- amorphous InGaZnO4, O atom (neighbours Ga at 2.03 Å (which has 4 O), Zn at 2.04 Å (4 O), In at 2.09 Å (6 O), Zn at 2.11 Å (4 O); 3.61 Å from the defect) at interstitial H (charge -1; as H on metal; nearest metals Zn at 1.7 Å, In at 2.1 Å, Zn at 2.9 Å, Ga at 3.0 Å and In at 3.2 Å): r2SCAN ΔSCF (remark: not checked against measurements; a learned potential made the glass; usually not the lowest form at this charge; includes a lasting rearrangement of the glass; without the cell's charged background, about 0.2 eV higher per unit of positive charge) O 1s binding energy relative to the average for oxygen in the defect-free film 0.81 eV
- alpha-quartz SiO2 [P3221], Al on Si's site next to a vacancy of O, charge -1, atom: O with 1 Si at 1.58 Å and 1 Al at 1.74 Å, 1.7 Å from the defect: HSE06 ΔSCF on r2SCAN geometries (remark: such values missed their lab check) binding-energy shift of the O 1s photoemission peak from its position in the defect-free material -2.44 eV